1. amorphous InGaZnO4 of low density (5.24 g/cm³), In atom (bonded to 5 O; to 6 O without the defect; 3.94 Å from the defect) at an O vacancy holding one H (charge -1; as H on metal; the missing O was bonded to 1 Ga and 2 Zn; nearest metals Zn at 1.6 Å, Ga at 1.7 Å, Zn at 2.1 Å, Zn at 2.8 Å and Zn at 3.7 Å): HSE06 on r2SCAN geometries (remark: such values missed their lab check, which had only other elements; a learned potential made the glass; it may ionize in a larger cell; metals trap two of the electrons, and in HSE06 such forms are almost never as stable as charge +1; the sign means little, as η is near 1) ¹¹⁵In nuclear quadrupole coupling constant (C_Q) 338 MHz
2. amorphous indium gallium oxide with an atomic In:Ga ratio of 3:1, In atom (bonded to 6 O at 2.05 to 2.42 Å), no defects, quench #3: r2SCAN meta-GGA (remark: such values missed their lab check, which had only other elements; a learned potential made the glass) ¹¹⁵In nuclear quadrupole coupling constant (C_Q) -359 MHz, ηQ 0.77
3. amorphous In-Ga-Zn oxide (In:Ga:Zn = 3:1:1), In atom (bonded to 6 O; to 5 O without the defect; 3.85 Å from the defect) at interstitial H (charge -1; as H on metal; nearest metals Zn at 1.7 Å, In at 1.9 Å, In at 3.0 Å, In at 3.3 Å and Ga at 3.4 Å): HSE06 on r2SCAN geometries (remark: such values missed their lab check, which had only other elements; a learned potential made the glass; usually not the lowest form at this charge) ¹¹⁵In nuclear quadrupole coupling constant (C_Q) 242 MHz
4. In-Ga-Zn oxide (amorphous, 4:1:1 metal atomic ratio), In atom (neighbours O at 2.05, 2.09, 2.14 and 2.20 Å; H at 1.85 Å; nearest metal In at 3.08 Å; 1.85 Å from the defect) at interstitial H (charge -1; as H on metal; nearest metals In at 1.9 Å, In at 2.1 Å, In at 2.9 Å, In at 3.0 Å and Zn at 3.4 Å): r2SCAN meta-GGA (remark: such values missed their lab check, which had only other elements; a learned potential made the glass; usually not the lowest form at this charge) ¹¹⁵In nuclear quadrupole coupling constant (C_Q) 246 MHz, ηQ 0.38
5. non-crystalline In2O3, In atom (bonded to 5 O; 2.86 Å from the defect) at an O vacancy (charge +2; the missing O was bonded to 4 In; nearest metals In at 2.1 Å, In at 2.2 Å, In at 2.9 Å, In at 3.0 Å and In at 3.9 Å): HSE06 on r2SCAN geometries (remark: such values missed their lab check, which had only other elements; a learned potential made the glass) ¹¹⁵In nuclear quadrupole coupling constant (C_Q) 314 MHz
6. In-Ga-Zn oxide (amorphous, 2:1:1 metal atomic ratio), In atom (bonded to 5 O; 2.74 Å from the defect) at interstitial H (charge +1; as a hydroxyl; nearest metals In at 2.6 Å, Ga at 2.6 Å, In at 2.7 Å, Ga at 2.8 Å and In at 2.8 Å): LAK on r2SCAN geometries (remark: such values missed their lab check, which had only other elements; a learned potential made the glass; the sign means little, as η is near 1) ¹¹⁵In nuclear quadrupole coupling constant (C_Q) -223 MHz